Calculated properties

Q: What does DFT (PBEsol) give for Nb1 W1 [Cmmm]?
A: The average DOS within approximately ±0.2 eV of the Fermi level is 0.614 states/eV per atom and the Fermi velocity averaged over the Fermi surface is 7.615 10⁵ m/s.

Q: What does PBE+D3(BJ) give for CuBiH4 [Cmmm]?
A: The largest H–ligand distance in the first coordination shell is 2.151 angstrom.

Q: What does HSE06@PBE give for Al1 In2 N4 Y1 [P3m1] (+2.25% biaxial strain in the (0001) plane)?
A: The computed min. direct gap is 1.528 eV.

Q: What does SevenNet-0+D3(BJ) (machine-learned potential) give for Ge4N4SO [Cm]?
A: The bulk modulus B0 is 64 GPa.